Simulation summary

## α-BaF6Zr
r2SCAN results
highest polar longitudinal optical phonon frequency: 586 cm-1

## trigonal PtSSe (P3m1), T = 300 K
r2SCAN+rVV10 results
v_median of heat carriers along the axis of smallest κ: 0.83 km s⁻¹
median lifetime of the phonons responsible for heat conduction along the hardest heat-flow direction: 57 ps

## CaIr2O6 (P-31m)
r2SCAN results
shortest Ir–O bond length: 1.96 Å
shortest Ca–O bond length: 2.37 Å

## trigonal BaMnO6Rh (P312)
r2SCAN results
mean phonon frequency ⟨ω⟩ for Ba atoms: 87 cm-1
mean phonon frequency ⟨ω⟩ for Mn atoms: 303 cm-1
mean phonon frequency ⟨ω⟩ for Rh atoms: 259 cm-1
mean phonon frequency ⟨ω⟩ for O atoms: 425 cm-1

## orthorhombic AgBaS3Y (Cmcm), electrons
r2SCAN + spin-orbit coupling results
absolute Seebeck coefficient S(T = 600 K) at doping level N = 1e+18 cm⁻³: -555 μV K⁻¹
absolute Seebeck coefficient S(T = 600 K) at doping level N = 1e+19 cm⁻³: -358 μV K⁻¹
absolute Seebeck coefficient S(T = 600 K) at doping level N = 1e+20 cm⁻³: -174 μV K⁻¹
absolute Seebeck coefficient S(T = 600 K) at doping level N = 1e+21 cm⁻³: -53 μV K⁻¹

## triclinic O12Sc4Zr3 (P-1), T = 600 K
r2SCAN results
lattice thermal conductivity (k_L): 2.3 W m⁻¹ K⁻¹
κ_L (isotopically pure): 2.3 W m⁻¹ K⁻¹
phonon thermal conductivity κ_ph in grains of size 100 nm: 2.1 W m⁻¹ K⁻¹
lattice component of thermal diffusivity: 0.70 mm²/s
volumetric heat capacity at constant volume: 3.27 MJ/(m³ K)
anharmonic phonon linewidth as a percentage of phonon frequency (weighted by heat capacity): 7.7

## monoclinic F7In3Si (Cm), electrons
HSE06 + spin-orbit coupling results
absolute Seebeck coefficient S(T = 900 K) at doping level N = 1e+18 cm⁻³: -658 μV K⁻¹
absolute Seebeck coefficient S(T = 900 K) at doping level N = 1e+19 cm⁻³: -460 μV K⁻¹
absolute Seebeck coefficient S(T = 900 K) at doping level N = 1e+20 cm⁻³: -265 μV K⁻¹
absolute Seebeck coefficient S(T = 900 K) at doping level N = 1e+21 cm⁻³: -99 μV K⁻¹

## Zr6CuTe2 (P-62m)
r2SCAN results
a-axis resistivity at room temperature: 260 μΩ-cm
ρ_c(300 K): 23 μΩ-cm

## tetragonal AlBiHf2Pd2 (I-42d), electrons
r2SCAN + spin-orbit coupling results
remark: The undoped crystal's own electrons and holes change the coefficient by 10 μV/K or more up to 10¹⁹ per cm³ at 600 K and up to 10²⁰ at 900 K, and the second set's often at heavier doping and lower temperature too. Those values hang on the gap, and on giving electrons and holes the same relaxation time. HSE06 gives these bands a gap of 0.56 eV
absolute Seebeck coefficient S(T = 900 K) at doping level N = 1e+18 cm⁻³: -106 μV K⁻¹
absolute Seebeck coefficient S(T = 900 K) at doping level N = 1e+19 cm⁻³: -194 μV K⁻¹
absolute Seebeck coefficient S(T = 900 K) at doping level N = 1e+20 cm⁻³: -270 μV K⁻¹
absolute Seebeck coefficient S(T = 900 K) at doping level N = 1e+21 cm⁻³: -124 μV K⁻¹

## triclinic AsBaF7 (P-1), T = 300 K
r2SCAN results
median group velocity of heat-carrying phonons along the direction of highest thermal conductivity: 1.3 km s⁻¹
median phonon scattering time for heat-carrying modes in the direction of best heat conduction: 1.6 ps

## trigonal F6GeNi (P-31c)
r2SCAN+U results
root-mean-square displacement of Ni along one axis at 298 K: 0.077 Å
root-mean-square displacement of Ge along one axis at 298 K: 0.069 Å
root-mean-square displacement of F along one axis at 298 K: 0.095 Å

## rhombohedral B6Ba7O18Pd (R-3)
r2SCAN results
specific heat c_v at 298 K: 0.390 J g⁻¹ K⁻¹

## tetragonal CuF4Sr (I4/mcm), T = 300 K
r2SCAN results
median phonon mean free path for heat conduction: 27 nm
median phonon group velocity (heat-carrying modes): 2.4 km s⁻¹
κ-weighted median phonon relaxation time: 9.7 ps

## rhombohedral FeMg2O6Sb (R3)
r2SCAN+U results
magnetic moment: 0.00 Bohr magnetons per atom

## CrTeS4 (P2/m)
r2SCAN+rVV10 results
mean phonon frequency ⟨ω⟩ for Cr atoms: 235 cm-1
mean phonon frequency ⟨ω⟩ for Te atoms: 133 cm-1
mean phonon frequency ⟨ω⟩ for S atoms: 237 cm-1

## NiIr2 (Immm)
r2SCAN results
intrinsic resistivity at 300 K: 11.0 μΩ-cm

## 1T-PtSe2 (P-3m1), Pt 4f7/2 core level
HSE06 results
binding energy relative to the Fermi level: 72.07 eV

## orthorhombic Ba2BiO5Sc (Cmc21), electrons
r2SCAN + spin-orbit coupling results
highest power factor normalised by the relaxation time at room temperature: 12 ×10¹⁰ W/(m K² s)
highest power factor normalised by the relaxation time at 600 K: 25 ×10¹⁰ W/(m K² s)
highest power factor normalised by the relaxation time at 900 K: 34 ×10¹⁰ W/(m K² s)

## tetragonal SeSr5Te4 (I4/mmm), electrons
r2SCAN + spin-orbit coupling results
absolute Seebeck coefficient S(T = 300 K) at doping level N = 1e+18 cm⁻³: -481 μV K⁻¹
absolute Seebeck coefficient S(T = 300 K) at doping level N = 1e+19 cm⁻³: -286 μV K⁻¹
absolute Seebeck coefficient S(T = 300 K) at doping level N = 1e+20 cm⁻³: -113 μV K⁻¹
absolute Seebeck coefficient S(T = 300 K) at doping level N = 1e+21 cm⁻³: -29 μV K⁻¹

## trigonal Cu2InLaO4 (P-3m1)
r2SCAN results
remark: without LO-TO splitting
highest phonon wavenumber at q = 0 (without LO–TO splitting): 709 cm-1

## trigonal N3ScY2 (P-3m1), T = 600 K
r2SCAN results
wavenumber below which vibrational modes carry 50% of the heat current: 124 cm-1
wavenumber below which vibrational modes carry 90% of the heat current: 361 cm-1

## PbNiF6 (R-3)
r2SCAN+U and HSE06 results
wavenumber of the most intense infrared band: 497 cm-1
absolute infrared intensity of the most intense band: 646 km/mol
total infrared intensity: 1706 km/mol
highest polar longitudinal optical phonon frequency: 570 cm-1

## monoclinic O5Sr2W (C2/c), electrons
HSE06 + spin-orbit coupling results
peak relaxation-time-normalized power factor at room temperature with S at least 100 μV K⁻¹ in absolute value: 5.0 ×10¹⁰ W/(m K² s)

## orthorhombic Cs2Ni3Se4 (Fmmm)
HSE06 + spin-orbit coupling results
intrinsic Seebeck coefficient at 900 K: 117 μV K⁻¹